Calculated properties

GGA-PBEsol predicts that monoclinic LaO2 (C2/m) has a G_H of 54.50 GPa, a Young's modulus (Voigt–Reuss–Hill average) of 143.6 GPa, a ν (Hill average) of 0.318, a v_L (polycrystal) of 5.698 km/s and an aggregate shear-wave velocity V_S of 2.946 km/s.

SevenNet-l3i5 (machine-learned potential) predicts that cubic RbLi3Ta4O12 (Im-3) has a G_H of 99.25 GPa, a Young's modulus (Voigt–Reuss–Hill average) of 233.5 GPa, a C11 of 316.0 GPa, a C12 of 22.19 GPa, a C44 of 75.98 GPa and a ν (Hill average) of 0.176.